formula	system	method	remark	out-of-plane polar cation-anion offset in cation plane 1 [Å]	out-of-plane polar cation-anion offset in cation plane 2 [Å]	out-of-plane polar cation-anion offset in cation plane 3 [Å]	out-of-plane polar cation-anion offset in cation plane 5 [Å]	out-of-plane polar cation-anion offset in cation plane 6 [Å]	out-of-plane polar cation-anion offset in cation plane 7 [Å]
wurtzite AlN(0001) capacitor with short-circuited W(110) electrodes	8 cation planes thick, bcc W strained to fit the film, abrupt single-domain model, polarized from bottom to top, with one N vacancy in the layer of cation plane 4 from the bottom, one per 42 Å², neutral cell, planes counted from the interface that the polarization points away from	r2SCAN+rVV10	not checked against measurements	0.52	0.52	0.52	0.63	0.64	0.64